At the DFT (PBEsol) level, Rb2TeO2F4 (I4/m, tetragonal) (under uniaxial strain of -2.4% in the [001] direction) shows a ΔE vs. the undeformed cell of 0.645 meV/atom and a uniaxial stress σ (positive in tension) of -0.435 GPa.
At the DFT (PBEsol) level, Ga2S2Te (I41md) (-1.5% uniaxial strain along [100]) shows a ΔE vs. the undeformed cell of 0.958 meV/atom and a uniaxial stress σ (positive in tension) of -0.813 GPa.
At the DFT (r2SCAN) level, Ga5PAsSb3 (R3m, rhombohedral) (under uniaxial strain of +0.5% in the [11-20] direction) shows a ΔE vs. the undeformed cell of 0.142 meV/atom and a uniaxial stress σ (positive in tension) of 0.388 GPa.
According to DFT (PBEsol), PbSnSSe (R3m, rhombohedral) ((0001) biaxial strain, ε∥ = -3%, ε⊥ = 0) has a ΔE vs. the undeformed cell of 20.45 meV/atom and a ⟨σ∥⟩ (tension positive) of -4.344 GPa.
At the DFT (LDA) level, Cs2HgClBr3 (Immm, orthorhombic) (-0.5% (100) biaxial strain) shows a ΔE vs. the undeformed cell of 0.270 meV/atom and a ⟨σ∥⟩ (tension positive) of -0.244 GPa.
According to MACE-MPA-0 (machine-learned potential), AlB2P2As (Imm2, orthorhombic) (+1% (100) biaxial strain) has a ΔE vs. the undeformed cell of 1.808 meV/atom and a ⟨σ∥⟩ (tension positive) of 1.935 GPa.
At the AM05 level, orthorhombic LaInO3 (Pnma) (-2.25% uniaxial strain along [100]) shows a ΔE vs. the undeformed cell of 3.512 meV/atom and a uniaxial stress σ (positive in tension) of -3.396 GPa.
At the GAM level, Pt3Au6ZnHg2 intermetallic (Cmm2, orthorhombic) (-1% (100) biaxial strain) (remark: doubtful) shows a ΔE vs. the undeformed cell of 1.288 meV/atom.
According to DFT (PBEsol), KBa2BiO5 (potassium barium bismuth oxide) (Immm, orthorhombic) ((010) biaxial strain, ε∥ = -3%, ε⊥ = 0) has a ΔE vs. the undeformed cell of 23.46 meV/atom and a ⟨σ∥⟩ (tension positive) of -7.230 GPa.
According to optB88-vdW, post-perovskite magnesium metagermanate (Cmcm, orthorhombic) (under uniaxial strain of +0.75% in the [010] direction) has a ΔE vs. the undeformed cell of 0.428 meV/atom and a uniaxial stress σ (positive in tension) of 2.244 GPa.
At the r2SCAN+SOC level, In2Al2P3Sb (R3m, rhombohedral) (+1% (11-20) biaxial strain) shows a ΔE vs. the undeformed cell of 2.197 meV/atom and a ⟨σ∥⟩ (tension positive) of 1.385 GPa.
At the SOGGA level, GeSi10C (P3m1, trigonal) (-1% (0001) biaxial strain) shows a ΔE vs. the undeformed cell of 2.530 meV/atom and a ⟨σ∥⟩ (tension positive) of -2.180 GPa.
According to DFT (PBEsol), In2GaN3 (indium gallium nitride) (P-3m1, trigonal) (+2% (0001) biaxial strain) has a ΔE vs. the undeformed cell of 11.32 meV/atom and a ⟨σ∥⟩ (tension positive) of 7.813 GPa.
According to Tersoff (force field), Si5C (P3m1, trigonal) (-0.8% (0001) biaxial strain) has a ΔE vs. the undeformed cell of 1.556 meV/atom and a ⟨σ∥⟩ (tension positive) of -1.931 GPa.
According to rev-vdW-DF2, InTe (R-3m) (-2.4% biaxial strain in the (0001) plane, other dimensions held) has a ΔE vs. the undeformed cell of 9.626 meV/atom and a ⟨σ∥⟩ (tension positive) of -1.690 GPa.
According to HISS, BaCa3Ge8 (barium calcium germanide) (R32, rhombohedral) (under uniaxial strain of -4.5% in the [0001] direction, other dimensions fixed) has a ΔE vs. the undeformed cell of 17.80 meV/atom and a uniaxial stress σ (positive in tension) of -5.429 GPa.
At the r2SCAN+D3(BJ) level, Hf2TiS5Se (Cm, monoclinic) (under uniaxial strain of +1.5% in the [100] direction) shows a ΔE vs. the undeformed cell of 0.427 meV/atom and a uniaxial stress σ (positive in tension) of 0.400 GPa.
At the PET-OMAD-S (machine-learned potential) level, Ge3Se4O2 (P1, triclinic) (+1.2% (010) biaxial strain) shows a ΔE vs. the undeformed cell of 1.264 meV/atom and a ⟨σ∥⟩ (tension positive) of 0.741 GPa.
At the DFT (PBEsol) level, Cu2Al2SeS3 (C2, monoclinic) (under uniaxial strain of -1% in the [010] direction) shows a ΔE vs. the undeformed cell of 0.353 meV/atom and a uniaxial stress σ (positive in tension) of -0.597 GPa.
At the DFT (LDA) level, Zn2SnSiN4 (I-4, tetragonal) ((001) biaxial strain, ε∥ = +2%, ε⊥ = 0) shows a ΔE vs. the undeformed cell of 11.01 meV/atom and a ⟨σ∥⟩ (tension positive) of 7.396 GPa.
According to r2SCAN+D3(BJ), W3MoS4O4 (Pm, monoclinic) (under uniaxial strain of -3% in the [100] direction, other dimensions fixed) has a ΔE vs. the undeformed cell of 15.96 meV/atom and a uniaxial stress σ (positive in tension) of -12.00 GPa.
At the SevenNet-0 (machine-learned potential) level, NiAuSn intermetallic (I4/mmm, tetragonal) (under uniaxial strain of -0.75% in the [100] direction) shows a ΔE vs. the undeformed cell of 0.253 meV/atom and a uniaxial stress σ (positive in tension) of -0.611 GPa.
At the MACE-MPA-0 (machine-learned potential) level, spinel CdIn2O4 (Fd-3m) (-2.4% biaxial strain in the (111) plane) shows a ΔE vs. the undeformed cell of 11.84 meV/atom and a ⟨σ∥⟩ (tension positive) of -5.598 GPa.
According to WC, TiRuFeGe (titanium ruthenium iron germanide) (F-43m, cubic) (under uniaxial strain of +3% in the [001] direction) has a ΔE vs. the undeformed cell of 10.52 meV/atom and a uniaxial stress σ (positive in tension) of 8.551 GPa.